DFT results

| compound | symmetry | case | method | remark | result |
|---|---|---|---|---|---|
| FeSc5Po6 | P-31m, trigonal | - | HSE06 hybrid DFT | not the ground state; doubtful: the cells may be in different spin or electronic states, so their differences needn't come from the stated change | density of electronic states g(E) within roughly 0.4 eV on either side of the Fermi level 0.360 states/eV per atom; spin polarisation near the Fermi level -9.14 % |
| V2NbSi6 | C222, orthorhombic | - | r2SCAN meta-GGA | - | a-axis lattice constant 4.657 Å; lattice constant b 7.990 Å; c 6.408 Å; density 5.060 g cm⁻³; mean nearest-neighbour distance 2.490 Å |
| ZnMgSeS | I41md, tetragonal | - | r2SCAN meta-GGA | - | volume per atom 18.3 Å3/atom |
| PbRu2Cr | R-3m, rhombohedral | on the lattice of CrRu2Sn | DFT-LDA | - | theoretical bandgap 0.00 eV |
| BiZnSr2As | Cmc21, orthorhombic | - | AM05 | doubtful: the gap is so narrow that the bands may be crossed or inverted | theoretical bandgap 0.06 eV |
| InPt | R-3m, rhombohedral | - | DFT (PBEsol) | - | density of electronic states g(E) within roughly 0.4 eV on either side of the Fermi level 0.376 states/eV per atom |
| RhLaF6 | R-3, rhombohedral | on the lattice of YRhF6 | DFT (PBEsol) | - | lowest ω_opt(Γ) (< 0 if imaginary) 110.9 cm^-1; mean clamped-ion dielectric constant 2.839; direction-averaged n(0) 1.685; refractive index difference n_e − n_o 0.012 |
| PtSnNbS6 | P3m1, trigonal | - | rVV10 | - | lowest ω_opt(Γ) (< 0 if imaginary) 24.92 cm^-1 |